Crystal, Space group, System, Functional, Average DOS within approximately ±0.4 eV of the Fermi level [states/eV per atom]
triclinic Ge15C, "P1, No. 1", "neutral germanium vacancy (VGe) (site 3 of 15), 32-atom cell", PBEsol, 0.218
tetragonal BaIr2BP, "I4mm, No. 107", "neutral iridium vacancy (VIr), 25-atom cell", r2SCAN+SOC, 0.353
hexagonal Ti3Ta2Ge3, "P6_3/mcm, No. 193", "neutral tantalum vacancy (VTa), 32-atom cell", TM, 0.698
trigonal Ni6PtGe4, "P3m1, No. 156", "indium replacing germanium (InGe) (site 1 of 4), 1 in 12", r2SCAN+rVV10, 0.525